Computed values

| Crystal | System | Functional | Remark | Result |
|---|---|---|---|---|
| amorphous SiO₂ with a surface OH density of 4.1 nm⁻² | band of the antisymmetric Hf-O stretch of O bonded to C and Hf (mixed with the O-C stretch of CH3 bonded to O; one mode per cell) at the reacting site before the step O-H* + O-Hf(OMe)3* → (O)2Hf(OMe)2* + MeOH (earlier: Hf(OMe)4 monomer binds at O-H and loses OMe as MeOH), 1.5 nm² surface cell | r2SCAN+rVV10 | one small patch, and a learned potential made the glass | mean length of the stretching bonds 1.911 Å; Cartesian force constant between the bond's two atoms (along the bond) 23.9 eV/Å² |
| β-Si3N4(0001) with 6.0 NH2 and 6.0 NH per nm² | band of the C-O stretch of CO bonded to Ru (the higher in wavenumber of 2 such; one mode per cell) at the reacting site after the step Ru(dmbd)(CO)3 → Ru(dmbd)(CO)2* + CO (dmbd = 2,3-dimethylbutadiene), 1.5 nm² cell | rev-vdW-DF2 | the product may have lower forms | mean length of the stretching bonds 1.169 Å |
| amorphous InGaZnO₄ with a surface OH density of 6.9 nm⁻² | band of the Zr-Cl stretch of Cl bonded to Zr (one mode per cell) at the reacting site after the step O-ZrCl3* + H2O → O-ZrCl2(OH)* + HCl (earlier: ZrCl4 binds at O-H and loses Cl as HCl), 1.2 nm² surface cell | rev-vdW-DF2 | one small patch, and a learned potential made the glass; other bonds also changed, which the equation doesn't show; the product may have lower forms | mean length of the stretching bonds 2.366 Å |